DD-RSH-CAM predicts that a Sn substitutional in Te-I (remark: this charge state isn't settled) has a Sn–Te nearest-neighbour bond length for charge 0 of 2.90 Å, a Sn off-site displacement, q = 0 of 0.17 Å, a Sn–Te nearest-neighbour bond length for charge -1 of 2.92 Å, a Sn off-site displacement, q = -1 of 0.18 Å, a Sn–Te nearest-neighbour bond length for charge -2 of 2.94 Å and a Sn off-site displacement, q = -2 of 0.19 Å.